Calculated properties

Compound	Space group	Case	Functional	Remark	Result
bixbyite In2O3	Ia-3	C on O's site next to interstitial H, charge 0, spin 1/2, about C1 symmetry, nucleus: C with 1 H at 1.10 Å and 4 In at 2.16 to 2.48 Å, part of the defect and with the most spin	HSE	this charge is never the stable one	carbon-13 contact hyperfine coupling 58.3 MHz; dipolar ¹³C hyperfine coupling constant T (A∥ = a_iso + 2T) 59.7 MHz; local spin population from Voronoi analysis 0.651 electrons; s-orbital spin population in the atom's PAW sphere 0.020 electrons; p-orbital spin population in the atom's PAW sphere 0.338 electrons
C	Fd-3m	vacancy of C next to a vacancy of C, charge -1, spin 1/2, about Cs symmetry, nucleus: C with 4 C at 1.54 to 1.55 Å, 2.46 Å from the atom with the most spin, mean of 4 alike	HSE	may be spin-contaminated	carbon-13 contact hyperfine coupling 27.6 MHz; dipolar ¹³C hyperfine coupling constant T (A∥ = a_iso + 2T) 3.54 MHz; local spin population from Voronoi analysis 0.028 electrons; s-orbital spin population in the atom's PAW sphere 0.004 electrons; p-orbital spin population in the atom's PAW sphere 0.017 electrons
monoclinic HfO2	-	(Sc_Hf + C_O) complex, charge +1, spin 1, on the O site with 3 Hf at a mean 2.08 Å, about C1 symmetry, nucleus: C with 1 O at 1.32 Å, 1 Sc at 2.31 Å and 2 Hf at 2.45 to 2.46 Å, part of the defect and with the most spin	r2SCAN on HSE06 geometries	the ground state is unsure; in a test radical the isotropic part was over 25% off the all-electron value	carbon-13 contact hyperfine coupling 102 MHz; dipolar ¹³C hyperfine coupling constant T (A∥ = a_iso + 2T) -32.1 MHz
4H-SiC	-	(O_i + Ti_Si) complex, 4H polytype, charge -1, spin 1/2, on the quasi-cubic site of Si, about Cs symmetry, nucleus: C with 4 Si at 1.86 to 1.92 Å, 4.7 Å from the atom with the most spin	HSE	this charge is never the stable one; sensitive to the k-mesh	carbon-13 contact hyperfine coupling 24.5 MHz; dipolar ¹³C hyperfine coupling constant T (A∥ = a_iso + 2T) 0.97 MHz; local spin population from Voronoi analysis 0.012 electrons; s-orbital spin population in the atom's PAW sphere 0.003 electrons; p-orbital spin population in the atom's PAW sphere 0.005 electrons